When dicobalt hexacarbonyl tert-butylacetylene adsorbed on a free monolayer of MoS2, with one top S in 16 missing (coverage 0.72 per nm², intact) is calculated with r2SCAN+rVV10, the shortest nonbonded distance from H of the adsorbed species to S of the substrate surface is 2.84 Å.